{"formula": "hexagonal nickel monoselenide", "sg": "P63/mmc", "case": "(10-10) surface, 9.5 Å thick layer", "xc": "PBEsol", "work function [eV]": 5.06}